Al3B3P4As2 (Cm), Ni substituting for Al (site 1 of 3), 1 in 6 by GGA-PBEsol → substitution energy E<sub>sub</sub> 0.2 eV
La<sub>3</sub>Al<sub>2</sub>O<sub>7</sub> (I4/mmm), In<sub>Al</sub>, substitution level 1/8 by GGA-PBEsol → substitution energy E<sub>sub</sub> 5.5 eV
Cu<sub>7</sub>In<sub>6</sub> (R-3m), Hg<sub>In</sub> (16-fold site), substitution level 1/24 by r2SCAN+SOC (remark: doubtful: it includes the strain energy of another functional's geometry) → substitution energy E<sub>sub</sub> 0.1 eV
La<sub>2</sub>TaIr<sub>3</sub>Si<sub>4</sub> (P-4m2), W<sub>Ta</sub>, substitution level 1/4 by MS1 (remark: doubtful: it includes the strain energy of another functional's geometry) → substitution energy E<sub>sub</sub> 0.8 eV